- AlMo2V (Ama2): r2SCAN volume 14.6 Å³ per atom
- Bi2InZr2 (P4/mbm): r2SCAN+rVV10 states at the Fermi level 0.55 per eV per atom
- Pd6SnAs (P4/mmm): r2SCAN electrons per atom (filled shells, As 4s) 1.7, band centre from the Fermi level (filled shells, As 4s) -11.53 eV, electrons per atom (filled shells, As 4p) 3.2, band centre from the Fermi level (filled shells, As 4p) -5.02 eV
- ScLi3P2 (P-3m1): r2SCAN distance to the next valence band 0.41 eV
- V2Li4OF7 (Cm): HSE06 calculated band gap 1.33 eV
- FeMgTeO6 (P312): HSE06 calculated band gap 1.84 eV
- CuZr4P (P4/mcc): r2SCAN mean Bader charge (Zr) 0.76 e, mean Bader charge (Cu) -1.41 e, mean Bader charge (P) -1.62 e
- W2CaO6 (P1): r2SCAN+U mean Bader charge (Ca) 1.62 e, mean Bader charge (W) 2.90 e, mean Bader charge (O) -1.24 e